Simulation summary

HfZr3Se7S [C2] was studied in GFN1-xTB (tight binding), where its bulk modulus equals 40 GPa. Cd2HgTe3 [Pm] was studied in DFT (PBEsol), where its average volume per atom equals 34.5 Å3/atom. Within DFT (PBE), a neutral In vacancy in a sheet of BiInSe3 (20-atom cell) (remark: doubtful) is found to have an electron work function of 5.97 eV. Within DFT (PBEsol), a (001)-oriented film of CoAl (thickness: approx. 12 Å, indexing: ordered cell, substitution: Si for outermost Al) is found to have a mean distance to the closest neighbouring atom of 2.396 Å, a z_max − z_min of the atomic positions of 9.890 Å and a minimum distance d_min from a substitution site to any atom in the rest of the slab of 2.320 Å. Within DFT (PBE), a gallium atom occupying a nickel lattice site in PtNiCu6 [P4/mmm] (1 out of 4) is found to have a DOS within ~0.4 eV of EF of 0.397 states/eV per atom. Within DFT (PBEsol), the neutral fluorine self-interstitial in Ta2F [Fmmm] (36 atoms per supercell) is found to have a maximum atomic displacement in the host lattice of 0.389 Å. Within DFT (PBE), antiferrodistortive SrTiO3 (remark: doubtful: it includes the strain energy of another functional's geometry) is found to have a heat of formation of -3.15 eV/atom. As measured, SrTiO3 (Pm-3m) has a formation enthalpy of -1672.4 kJ/mol, or -3.4666 eV/atom (298 K). the ordered Ta0.5Nb0.5C (11-20) surface [R-3m] (t_film = 9.4 Å) was studied in DFT (PBEsol), where its surface formation energy equals 3.47 J/m².